Simulation summary

Compound	Symmetry	System	expt.	Theory	Bulk modulus [GPa]
InAlN$_{2}$	P3m1	-	-	PBE	150
Co	Fm$\bar{3}$m	-	bulk modulus 187 GPa (fcc)	PBEsol	250
BeZnS$_{2}$	I$\bar{4}$2d	-	-	SevenNet-0 (machine-learned potential)	76
Cu$_{6}$NBr$_{3}$	Fm$\bar{3}$m	-	-	PET-OMat-S (machine-learned potential)	55
Be$_{3}$ZnO$_{3}$S	Pm	-	-	SevenNet-0 (machine-learned potential)	104
In5P2As3	Cm	-	-	PET-OMat-S (machine-learned potential)	52
Ga$_{3}$AlSb$_{4}$	P3m1	-	-	PET-OMAD-S+D3(BJ) (machine-learned potential)	54
ScTaFe2	Fm-3m	on the lattice of TiTaFe2	-	r2SCAN	220